DFT results

r²SCAN gives Mg₂ZnO₃ [I4/mmm] (ε_[001] = -1.6%, uniaxial) a calculated electronic band gap of 3.26 eV. GGA-PBEsol gives ordered Ga₀.₄Al₀.₆As₀.₈Sb₀.₂ [R3m] a frequency of the lowest Γ-point optical mode (negative values denote imaginary frequencies) of 39.63 cm⁻¹, an isotropic average of the lattice thermal conductivity tensor at 300 K of 24.07 W/mK, a 300 K lattice thermal conductivity (LTC) transverse to the c axis of 27.48 W/mK, a c-axis lattice thermal conductivity at 300 K of 17.24 W/mK and a κ_l,avg (300 K, no isotope scattering) of 24.38 W/mK. GGA-PBEsol predicts that NaAgC₂ [P4/mmm] has an electron effective mass m* of 0.34 m0. PET-MAD-S 1.6+D3(BJ) (machine-learned potential) predicts that BaSrSn [F4̄3m] has a frequency of the lowest Γ-point optical mode (negative values denote imaginary frequencies) of 94.22 cm⁻¹.